Simulation summary

Na$_{2}$PbI$_{4}$ in Cmmm, #65 (-1.2% biaxial strain in the (001) plane) was studied in DFT (LDA), where its volume equals 34.5 Å³ per atom.